Formula & Space group & Case & Method & Remark & Result \\
\hline
aqueous equilibrium [Ce(H2O)9]⁴⁺ + C2H4NO2⁻ ⇌ [Ce(C2H5NO2)(OH)(H2O)5]³⁺ + 3 H2O & - & ligand, in any protonation state: glycinate & ωB97M-V/C-PCM//B3LYP-D4 with no outer waters & the same calculation in ωB97M-V/SMD missed its lab check & log K for binding at 25 °C 42.3 \\
Ge(OMe)4 adsorbed on α-cristobalite SiO2(101) with 4.9 single silanols per nm² & - & coverage 0.61 per nm², intact & r²SCAN+rVV10 & - & adsorbate charge state from Bader charge analysis (net charge, electron gain negative) 0.07 e; adsorption-induced vacuum level shift -0.79 eV \\
F–I pair (neutral atoms, isolated) & - & collision: head-on, energy: CM frame, electronic state: lowest found & scalar-relativistic PBE0 & not checked against measurements & r$_{min}$ at 1 eV 1.513 Å; r$_{min}$ at 3 eV 1.454 Å; r$_{min}$ at 10 eV 1.329 Å; r$_{min}$ at 30 eV 1.163 Å; r$_{min}$ at 100 eV 0.944 Å; r$_{min}$ at 300 eV 0.716 Å \\
amorphous oxide of In and Ga in the atomic ratio 2:1 & - & O atom (bonded to 1 In and 2 Ga; 2.85 Å from the defect) at an O vacancy holding one H (charge +1; as H on metal; the missing O was bonded to 1 In and 2 Ga; nearest metals Ga at 2.1 Å, Ga at 2.5 Å, In at 3.1 Å, Ga at 3.2 Å and Ga at 3.6 Å) & r²SCAN & such values missed their lab check; a learned potential made the glass & nuclear quadrupole coupling constant C_Q of ¹⁷O 5.64 MHz; quadrupole asymmetry parameter η 0.18 \\
hydroxylated (0001) surface of hexagonal La$_2$O$_3$ with 10.0 OH groups per nm² & - & surface O atom (bonded to 4 La; 3.4 Å below the adsorbate-free surface's top heavy atom) beside the adsorbed product of the step O-H* + MoO2Cl2 → O-MoO2Cl* + HCl, adsorption density 0.83 nm⁻² & r²SCAN+rVV10 & one of several forms of this termination; the surface is metastable, as it has a lower form; the product may have lower forms & O-La bond length (min) 2.43 Å; largest bonded O–La distance 2.93 Å \\
t-phase ZrO$_2$ (P42/nmc) with 6.25% Gd (cation-site basis) and 1.56% compensating O vacancies (O-site basis) & - & coherent with the (001) plane of the polar phase at 0% biaxial strain, in its own most stable orientation, one SQS supercell (Zr$_{30}$Gd$_2$O$_{63}$) & PBEsol & the same calculation in r2SCAN+rVV10 missed its lab check & energy difference from the polar Pca2_1 film, E − E$_{film}$(Pca2_1) 8.2 meV per formula unit \\
MgO & Fm-3m & Zn on Mg's site, in its lowest form at each charge & DD-r²SCAN & the supercell may bias an open shell's anisotropy; not checked against measurements & lowest principal value of the elastic dipole tensor for q = +1, E$_F$ = E$_{VBM}$ (positive = expansive) -0.2 eV; elastic dipole tensor, middle principal component, q = +1, E$_F$ at VBM, positive if the defect expands the lattice -0.2 eV; maximum eigenvalue of the elastic dipole tensor P$_{ij}$ for q = +1 and E$_F$ = E$_{VBM}$ (positive = expansive) 3.5 eV \\
gaseous Hf(SiH3)Cl3⁻ & - & doublet, anion of: trichloro(silyl)hafnium & ωB97X-D3(BJ) & - & hafnium–silicon distance 2.705 Å; min. Hf-Cl distance (centre to ligand) 2.406 Å; longest Hf(center)–Cl(ligand) distance 2.415 Å; smallest Cl–Hf–Cl bond angle 105 degrees; widest angle at hafnium between two Hf–Cl bonds 133 degrees; smallest chlorine–hafnium–silicon angle 95 degrees \\
Al(C$_2$H$_5$)$_2$F on the Al/Ir-terminated (110) surface of IrAl & - & - & RPBE//rev-vdW-DF2 & the same calculation in rev-vdW-DF2 missed its lab check & adsorption energy E$_{ads}$ (negative = bound) -0.97 eV; formation energy referenced to solid Al and gas-phase CH$_4$, HF and H$_2$ 0.97 eV \\
a free-standing (001) film of 2 cation layers cut from polar orthorhombic (Pca21) HfO2 & - & polar axis c, 1×2 cell, with 1 × (O²⁻ added on the positive face and O²⁻ taken off on the negative face) per 52 Å² cell, faces named by its polarization as cut & PBEsol on r²SCAN+rVV10 geometries & not checked against measurements; the film left that phase as it relaxed, and what it became depends on the search & surface excess energy per unit area relative to the parent crystal, averaged over both sides 1.334 J/m2; energy with respect to the bulk monoclinic (P21/c) phase 1150.4 meV per cation; vacuum level on the side the polarization points toward minus that on the opposite side 0.00 eV \\
aqueous cleavage of the Ga-O bond of Ga(OH)2(H2O)-OSn(OH)3 (a cluster model of an oxide of In, Ga, Zn or Sn, such as IGZO or ITO) by acid hydrolysis with H3O⁺ & - & microsolvated by 3 additional H2O, c(etchant) = 1 mol/L, bond hydrolysis & ωB97M-V/SMD//B3LYP-D4 & this method missed its lab check; the change with temperature is unreliable; the metal has fewer neighbors than in many solids, so may react far more easily than its film; the metal may hold too few waters; ωB97M-V's barriers on metals are below measured ones; forms with a further bridge, which can be much lower, were left out & Δ‡G at 80 °C (greatest increase from the reactants or any preceding local minimum) 55.7 kJ mol⁻¹; log₁₀(k$_{TST}$/s⁻¹) per bond (80 °C, [etchant] = 1 M) 4.6; Δ‡G at 160 °C (greatest increase from the reactants or any preceding local minimum) 58.8 kJ mol⁻¹; log₁₀(k$_{TST}$/s⁻¹) per bond (160 °C, [etchant] = 1 M) 5.9 \\
4H-CSi & - & point defect N$_{i}$, minimum-energy configuration at every charge state & HSE06 & not checked against measurements & (+1/0) charge transition level above the VBM at -1.5% hydrostatic volume change 0.912 eV; (+1/0) charge transition level above the VBM at +1.5% hydrostatic volume change 0.873 eV; defect level E(+1/0) − E$_v$, (001) biaxial strain of -2% 0.905 eV; defect level E(+1/0) − E$_v$, (001) biaxial strain of +2% 0.736 eV; ε(+1/0) − E$_{VBM}$ for the lowest-energy orientation under [100] uniaxial stress at -1% strain 0.820 eV; ε(+1/0) − E$_{VBM}$ for the lowest-energy orientation under [100] uniaxial stress at +1% strain 0.859 eV \\
amorphous InGaZnO4 & - & In atom (bonded to 5 O; 3.15 Å from the defect) at an O vacancy holding one H (charge +1; as H on metal; the missing O was bonded to 1 In, 1 Ga and 2 Zn; nearest metals Ga at 1.9 Å, Zn at 2.3 Å, Zn at 2.4 Å, In at 2.5 Å and Zn at 3.2 Å) & HSE06 on r²SCAN geometries & such values missed their lab check, which had only other elements; a learned potential made the glass & ¹¹⁵In quadrupolar coupling constant C_Q 331 MHz \\
rupture of the Si–Br bond of the post-halogen-etch silicon model cluster Si(SiH$_3$)$_3$–Br by NH$_3$(aq) & - & 3 extra explicit H2O, [etchant] = 1 M, associative pathway & ωB97M-V/SMD//B3LYP-D4 & this method missed its lab check; no saddle was found, so a constrained structure stands in for it & ΔG(isolated reactants → transition state 2) for cleavage of the Si–Br bond at 25 °C 29.1 kJ mol⁻¹ \\
gaseous ZnMe(SH) & - & name: methyl(sulfanyl)zinc & binary-encounter-Bethe (BEB) theory on Hartree-Fock orbitals with an ωB97M-V threshold & not checked against measurements & total cross section for ionization by electron impact at 70 eV 9.88 Å²; total cross section for ionization by electron impact at 100 eV 9.51 Å²; total cross section for ionization by electron impact at 200 eV 7.59 Å²; total cross section for ionization by electron impact at 500 eV 4.64 Å²; total cross section for ionization by electron impact at 1000 eV 2.90 Å² \\
MoF$_5$* + B* → MoF$_4$* + BF* on Mo(110) (23.2 B/nm² precoverage) & - & surface cell area 1.12 nm² & RPBE//rev-vdW-DF2 & an adsorbed state may be short-lived; a ligand has nearly left the adsorbed molecule; the barrier may be too high, as the path starts above the reactants' lowest state; only an estimate, as no saddle converged & E$_a$,rev (from separately adsorbed products) 2.83 eV \\
As substituting for Si at the Σ7 (321)[-111] symmetric tilt grain boundary in diamond-cubic Si & - & substituting for Si 0.9 Å from the boundary plane, charge 0, one solute atom per 1.66 nm² & r²SCAN & not checked against measurements; a carrier is delocalized, so it depends on the cell's size & E$_{seg}$ relative to a substitutional site in bulk Si (negative if bound) -0.15 eV \\
Ga$_2$O$_3$ in the amorphous phase & - & O atom (bonded to 4 Ga; 3.86 Å from the defect) at interstitial H (charge +1; as a hydroxyl; nearest metals Ga at 2.3 Å, Ga at 2.3 Å, Ga at 2.8 Å, Ga at 2.8 Å and Ga at 3.2 Å) & r²SCAN & such values missed their lab check; a learned potential made the glass & nuclear quadrupole coupling constant C_Q of ¹⁷O -3.08 MHz; quadrupole asymmetry parameter η 0.79 \\
hydroxyl-terminated alpha-Al$_2$O$_3$ (0001) (15.3 bridging OH per nm²) at a HF coverage of 0.7 per nm² & - & 1.37 nm² surface cell & RPBE//r²SCAN+rVV10 & a rebuilt layer, which a real surface needn't reach & vacuum potential energy step change from the unmodified surface, relative to the deep-slab potential 0.08 eV \\
amorphous Si$_3$N$_4$ film surface with NH$_2$ and NH site densities of 4.3 and 4.3 nm⁻², respectively & - & 1-octanethiol adsorbed, 2.33 nm² supercell & rev-vdW-DF2//r²SCAN+rVV10 & not checked against measurements; one patch of a glass that a learned potential made; the slab has a lower form & molecular adsorption energy (negative if bound) -0.96 eV \\
cyclo[CCCHCHCH] adsorbed on Ni/Si-terminated NiSi(111) precovered with 13.0 Si per nm² & - & surface cell area 1.16 nm² & optB88-vdW//rev-vdW-DF2 & the same calculation in rev-vdW-DF2 missed its lab check on clean surfaces & formation energy with CH$_4$(g) and H$_2$(g) as reference states 5.37 eV \\
unpassivated, adsorbate-free Si(001) surface, 2×1 & - & reaction SiH3Cl(g) → SiH2Cl* + H* (dissociative adsorption; SiH2Cl goes to the Ge atom and H to the Si atom) at the two atoms of one dimer (bare Si and bare Ge), 2.36 nm² surface cell & r²SCAN+rVV10 & this method missed its lab check on barriers & activation barrier from the adsorbed state 0.25 eV; TS energy vs. separated reactants -0.25 eV; reverse reaction barrier 1.79 eV \\
gas-phase conversion of Ti(CH$_3$)Cl$_3$ to Ti(SiH$_3$)(CH$_3$)Cl$_2$ via silylation by Si$_2$H$_6$ with release of SiH$_3$Cl & - & - & CCSD(T)//ωB97X-D3(BJ) & not checked against measurements; its basis overbinds saddles with such heavy atoms, so the barrier is probably too low & enthalpy of activation at 298 K (singlet pathway, from separated reactants) 176.5 kJ mol⁻¹ \\
aqueous conversion of [Ru(C2H3O3)(H2O)4]²⁺ (octahedral, doublet, ligand bound by 1 alcohol OH and 1 carboxyl O, protonated at coordinated alcohol O) to [Ru(C2H3O3)(H2O)5]²⁺ (octahedral, doublet, ligand bound by 1 alcohol O, protonated at carboxyl O) & - & balanced by liquid water; ligand, in any protonation state: glycolate & LC-ωPBE-D3(BJ)/SMD//B3LYP-D4 with no outer waters & not checked against measurements & change in standard Gibbs free energy at 25 °C 23.4 kJ mol⁻¹ \\